Formula; Space group; Theory; min. optical phonon freq. at Γ (imag. as negative) [cm^-1]
PbCa₆Sr; P4/mmm; SevenNet-0 (machine-learned potential); 22.73